PET-MAD-S 1.6 (machine-learned potential) predicts that the (100) surface of InAl4Sb5 (space group I-4m2) (4.4 Å film) has a specific surface energy of 0.51 J m⁻².

r2SCAN+rVV10 predicts that Re incorporated on the Zr sublattice (12-fold site) in Zr5Te4 (space group I4/m) (1 in 15) has a density of states N(E) averaged over approximately E_F ± 0.4 eV of 0.575 states/eV per atom.

r²SCAN gives Hf2Rh2Au (space group P4/mbm) an average volume per atom of 17.6 Å3/atom.

B3LYP predicts that ZnGeO3 (zinc metagermanate) (space group Pnma) has a calculated width of the largest electronic gap close to E_F of 4.235 eV and a calculated occupied-unoccupied gap of 4.235 eV.

r²SCAN gives K incorporated on the Ba sublattice in Ba3SrAs (space group R-3m) (1 in 21) a unit cell dimension a of 9.268 angstrom, a c-axis length of 11.30 angstrom, a doped-site bond distance d_avg, averaged over the 2 nearest neighbours of 3.388 angstrom and a relative change in volume per atom of -0.080 %.

LDA predicts that a neutral In vacancy in YSc2InN4 (space group Cmmm) (32-atom cell) (remark: doubtful: the moment doesn't fit the electron count, so bands are partly filled on this k-mesh) has a net spin magnetization integrated over the cell of 2.058 Bohr magnetons and a largest local spin magnetic moment μ_spin of 0.376 Bohr magnetons.

HSE predicts that the (100) Pd3Zn2O8 surface (space group C2/m) (9.4 Å film) has an ionization potential (IP) of 7.82 eV.

GGA-PBEsol gives the (001) surface of Ir2Ni (space group Pnma) (3.9 Å film) a magnetization M of 0.42 Bohr magnetons per atom.

WC gives the (110) Rh3Cu7 surface (space group C2/m) (14.1 Å film) a calculated bandgap of 0.00 eV.

GGA-PBEsol predicts that the (100) surface of Na2UO4 (sodium monouranate) (space group Pbam) (8.5 Å film) has an ionization potential (IP) of 5.69 eV.

r²SCAN gives ZrNiGe (space group Pnma) a density of states N(E) averaged over approximately E_F ± 0.4 eV of 0.431 states/eV per atom.

GGA-PBEsol gives a neutral N vacancy (next to 6 Cr) in Mo3Cr2N5 (space group P-6m2) (40-atom cell, from the pure elements) an E_form of 1.03 eV.

r²SCAN predicts that In2GaSbP2 (space group C2/m) has a mean nearest-neighbour (NN) distance of phosphorus for a coordination number of 6 of 2.726 angstrom.

r²SCAN predicts that Sc incorporated on the Mo sublattice in δ1-molybdenum mononitride (25% Sc) has a unit cell dimension a of 2.898 angstrom, a c-axis length of 2.814 angstrom, a doped-site bond distance d_avg, averaged over the 6 nearest neighbours of 2.213 angstrom and a relative change in volume per atom of 1.784 %.

r²SCAN predicts that Y3NiSn5 (space group P-62m) has a calculated bandgap of 0.00 eV.

PET-OMAD-S (machine-learned potential) gives V2IrRh5 (space group Amm2) a B_0 of 278 GPa.